DFT results

Formula	Case	Theory	Remark	Hirshfeld partial charge on chlorine [e]	Hirshfeld partial charge on hydrogen [e]	Hirshfeld spin population on the Cl atom	Hirshfeld spin population on the H atom
gaseous HCl⁻	doublet, in loosely held pieces, anion of: hydrogen chloride	ωB97X-D3(BJ)	the ion is at best metastable	-0.77	-0.23	0.28	0.72